First-principles data

HSE06 gives the (001) surface of tolovkite (IrSbS) (P213) (15.1 Å film) a mean nearest-neighbour distance of 2.419 Å, a slab thickness between the outermost nuclei of 13.65 Å and a minimum atomic pair distance r_min of 2.243 Å.
r2SCAN gives the MoPdV2 (110) surface (P4/mmm, no. 123) (6.5 Å thick film) a mean nearest-neighbour distance of 2.548 Å, a slab thickness between the outermost nuclei of 4.263 Å and a minimum atomic pair distance r_min of 2.521 Å.
r2SCAN gives the Cu2NiTi (010) surface (P2_1/m, no. 11) (7.5 Å thick film) a mean nearest-neighbour distance of 2.398 Å, a slab thickness between the outermost nuclei of 5.694 Å and a minimum atomic pair distance r_min of 2.275 Å.
HSE06 gives the sodium aluminum iodide (100) surface (I-4, no. 82) (14.3 Å thick film) a mean nearest-neighbour distance of 2.640 Å, a slab thickness between the outermost nuclei of 13.62 Å and a minimum atomic pair distance r_min of 2.521 Å.
r2SCAN predicts that the CoFe4Mn2 (11-20) surface (R3m, no. 160) (3.6 Å thick film) has a mean nearest-neighbour distance of 2.437 Å, a slab thickness between the outermost nuclei of 2.852 Å and a minimum atomic pair distance r_min of 2.181 Å.
r2SCAN gives the (10-10) surface of Mg2PdGa3 (P63/mmc) (13.6 Å film) a mean nearest-neighbour distance of 2.713 Å, a slab thickness between the outermost nuclei of 12.64 Å and a minimum atomic pair distance r_min of 2.549 Å.
r2SCAN predicts that the (11-20) surface of MgZnIn (P-6m2) (11.6 Å film) has a mean nearest-neighbour distance of 2.836 Å, a slab thickness between the outermost nuclei of 9.918 Å and a minimum atomic pair distance r_min of 2.678 Å.
HSE06 gives the Ca2Cl5Rb (100) surface (Immm, no. 71) (8.4 Å thick film) a mean nearest-neighbour distance of 2.765 Å, a slab thickness between the outermost nuclei of 7.272 Å and a minimum atomic pair distance r_min of 2.637 Å.
PBEsol gives a (110) film of CrZn4 (~13 Å thick ({210} of the parent cubic lattice), outermost Zn replaced by Cd) a mean nearest-neighbour distance of 2.625 Å, a vertical distance between the top and bottom atoms of 11.96 Å and a dNN between a substituted site and the rest of the film of 2.728 Å.
HSE06 gives the ordered MgPbSe1.5Te0.5 (010) surface (P1, no. 1) (4.2 Å thick film) a mean nearest-neighbour distance of 2.631 Å, a slab thickness between the outermost nuclei of 3.264 Å and a minimum atomic pair distance r_min of 2.498 Å.
r2SCAN predicts that the Pt4Si3Sr2 (100) surface (I-4m2, no. 119) (6.2 Å thick film) has a mean nearest-neighbour distance of 2.567 Å, a slab thickness between the outermost nuclei of 4.548 Å and a minimum atomic pair distance r_min of 2.347 Å.
r2SCAN gives the (100) surface of Y2PdGe2 (P4/mbm) (13.5 Å film) a mean nearest-neighbour distance of 2.748 Å, a slab thickness between the outermost nuclei of 12.61 Å and a minimum atomic pair distance r_min of 2.605 Å.
HSE06 gives the ordered Mg0.5Zn0.5S (100) surface (Pnma, no. 62) (9.4 Å thick film) a mean nearest-neighbour distance of 2.318 Å, a slab thickness between the outermost nuclei of 7.170 Å and a minimum atomic pair distance r_min of 2.202 Å.
r2SCAN predicts that the Pb3Se4Sn (100) surface (I4/mmm, no. 139) (15.2 Å thick film) has a mean nearest-neighbour distance of 2.927 Å, a slab thickness between the outermost nuclei of 12.20 Å and a minimum atomic pair distance r_min of 2.824 Å.
r2SCAN gives the (110) surface of ScZrRuIn (P4mm) (9.1 Å film) a mean nearest-neighbour distance of 2.786 Å, a slab thickness between the outermost nuclei of 7.184 Å and a minimum atomic pair distance r_min of 2.620 Å.
PBEsol gives the ordered InTe0.5S0.5 (110) surface (Pmn2_1, no. 31) (15.6 Å thick film) a mean nearest-neighbour distance of 2.614 Å, a slab thickness between the outermost nuclei of 12.84 Å and a minimum atomic pair distance r_min of 2.506 Å.
r2SCAN gives the Au3In2Pt (100) surface (C2/m, no. 12) (6.3 Å thick film) a mean nearest-neighbour distance of 2.688 Å, a slab thickness between the outermost nuclei of 5.724 Å and a minimum atomic pair distance r_min of 2.634 Å.
PBEsol predicts that a (100) film of Cu5Zn2Al (about 7 Å thick ({110} on the underlying tetragonal axes), with Sn for the outermost Al) has a mean nearest-neighbour distance of 2.498 Å, a vertical distance between the top and bottom atoms of 6.612 Å and a dNN between a substituted site and the rest of the film of 2.718 Å.
r2SCAN predicts that the Hf5N5Ti (100) surface (C2/m, no. 12) (9.4 Å thick film) has a mean nearest-neighbour distance of 2.124 Å, a slab thickness between the outermost nuclei of 7.956 Å and a minimum atomic pair distance r_min of 1.990 Å.
r2SCAN gives the (100) surface of Mg2ZrRh (I4/mmm) (10.7 Å film) a mean nearest-neighbour distance of 2.767 Å, a slab thickness between the outermost nuclei of 9.291 Å and a minimum atomic pair distance r_min of 2.589 Å.
HSE06+D3 predicts that a sheet of TiSnPt2Se8 (Cm) (1 layer) has a mean nearest-neighbour distance of 2.521 Å, a vertical distance between the top and bottom atoms of 3.170 Å, a unit-cell parameter a of 3.679 Å and a b lattice parameter of 12.46 Å.
r2SCAN predicts that the Rh8Ru (100) surface (I4/mmm, no. 139) (12.0 Å thick film) has a mean nearest-neighbour distance of 2.596 Å, a slab thickness between the outermost nuclei of 10.52 Å and a minimum atomic pair distance r_min of 2.549 Å.
PBEsol gives a (110) film of AlRu4Ta2Ti (approx. thickness 9 Å, Ag instead of the outermost Al) a mean nearest-neighbour distance of 2.579 Å, a vertical distance between the top and bottom atoms of 7.508 Å and a dNN between a substituted site and the rest of the film of 2.714 Å.
HSE06 gives the Ba2CaO6Se (110) surface (Fm-3m, no. 225) (8.7 Å thick film) a mean nearest-neighbour distance of 2.021 Å, a slab thickness between the outermost nuclei of 8.125 Å and a minimum atomic pair distance r_min of 1.716 Å.